First-principles data

freestanding ZrO2 membrane with (100) faces and 6 cation layers, derived from the polar oIII polymorph (Pca2_1), polar axis c, 1×2 cell, bare, doped with 1 Ge for Zr per 51 Å² cell, dopants in the middle layers by PBEsol on r2SCAN+rVV10 geometries (remark: not checked against measurements; includes the doped film's leaving its phase) → solution energy (rutile GeO2 consumed, monoclinic ZrO2 formed) -0.208 eV per Ge, unsigned change in vacuum-level step relative to the undoped film 0.01 eV
gas-phase ion-pair formation e⁻ + SnMeF → SnMe⁺ + F⁻ + e⁻ by B2GP-PLYP-D3(BJ)//ωB97X-D3(BJ) (remark: not checked against measurements) → minimum energy thermochemically required for the reaction at 0 K 8.43 eV
two-atom system of uncharged Li and Mn in free space, different orbitals for different spins, lowest state found by scalar-relativistic r2SCAN → S² expectation value at an internuclear distance of 1.3 Å 6.20, S² expectation value at an internuclear distance of 1.4 Å 6.22, S² expectation value at an internuclear distance of 1.5 Å 6.23, S² expectation value at an internuclear distance of 1.6 Å 6.26, S² expectation value at an internuclear distance of 1.8 Å 6.35, S² expectation value at an internuclear distance of 2 Å 6.46
free-standing (100) slab of antipolar orthorhombic (Pbca) HfO2 with 6 cation layers, indices for (a, b, c) = (10.0, 5.2, 5.0) Å, 2 NH3(ads) per 26 Å² on each side by r2SCAN+rVV10 (remark: not checked against measurements) → effective coordination number (ECoN) of cation layer 1, counted from the surface (average of the two surfaces) 6.8, effective coordination number (ECoN) of cation layer 2, counted from the surface (average of the two surfaces) 6.9, effective coordination number (ECoN) of cation layer 3, counted from the surface (average of the two surfaces) 6.9
otherwise H-covered Si(001)-(2×1) with SB steps (nonrebonded), reaction Br* + H* → HBr(g) (recombinative desorption) at two neighbouring atoms of a step's edge (Ge-Br and Ge-H), cell cross-section 4.73 nm² parallel to the surface by r2SCAN+rVV10 (remark: the saddle may be that of another motion) → zero-point correction to the activation barrier -0.07 eV
one added water molecule (whole or as two hydroxyls) in amorphous In2O3, at a site beside a void where it rests at charge 0 as two hydroxyls, with O bonded to In at 2.19 Å, In at 2.20 Å, In at 2.62 Å, and O bonded to In at 2.21 Å, In at 2.23 Å by DD-PBE0 (remark: a learned potential made the glass; not checked against measurements, and a related check on crystals missed; one site in one model) → E_2OH − E_molecule -0.37 eV
pyridine adsorbed on Ge(100)-(2×1), with one H on each dimer atom, not dissociated, surface concentration 0.78E14 cm-2 by HSE06-D3//r2SCAN+rVV10 (remark: not checked against measurements) → E_ad (negative values indicate attraction to the surface) -0.35 eV
N2 adsorbed on Si-terminated TiSi(210) (axes b < c < a) by r2SCAN+rVV10//rev-vdW-DF2 (remark: the same calculation in rev-vdW-DF2 missed its lab check) → adsorption energy, with more negative values meaning stronger binding -0.68 eV, reaction energy of formation from gaseous NH3 and gaseous H2 1.31 eV
Al(acac)Cl2 adsorbed on Al/Co-terminated CoAl(110), acac: acetylacetonate by detailed balance with unit sticking on r2SCAN+rVV10//rev-vdW-DF2 (remark: the same calculation in rev-vdW-DF2 missed its lab check on binding energies; the slab's lower magnetic state isn't used) → log10 of the rate constant for desorption in s⁻¹ at 200 °C -6.5, log10 of the rate constant for desorption in s⁻¹ at 300 °C -1.9, log10 of the rate constant for desorption in s⁻¹ at 400 °C 1.3
H-terminated Si(110) (one H per top-layer Si atom), reaction Si-H* + BCl3 → Si-Cl* + BHCl2, A = 1.25 nm², P = 10 Pa by transition-state theory on ωB97M-V//r2SCAN+rVV10 (remark: r2SCAN+rVV10 missed its lab check on sticking probabilities) → log₁₀ of the net reaction rate per surface site (s⁻¹) at 150 °C, side reactions ignored -9.8, log₁₀ of the net reaction rate per surface site (s⁻¹) at 250 °C, side reactions ignored -7.9, log₁₀ of the net reaction rate per surface site (s⁻¹) at 350 °C, side reactions ignored -6.5, log₁₀ of the net reaction rate per surface site (s⁻¹) at 450 °C, side reactions ignored -5.6
H loss from cyclo[CCH2CH2CH(O)CHCH2CH2CH]* to the surface, giving cyclo[CCH(O)CH2CH2CCHCH2CH2]* + H*, on Ru(0001) by optB88-vdW//rev-vdW-DF2 (remark: the same calculation in rev-vdW-DF2 missed its lab check) → E_a from the adsorbed reactant 0.31 eV
an O vacancy near the interface of amorphous Al2O3 on β-Ga2O3(-201), 1.0 Å into the amorphous Al2O3 from interface 2, at a site bonded to 3 Al, Fermi level at the VBM of β-Ga2O3, against O2 molecules by DFT (r2SCAN) (remark: one site in one model; a lower structure may be missing; not checked against measurements) → defect formation energy E_f for q = +2 -0.50 eV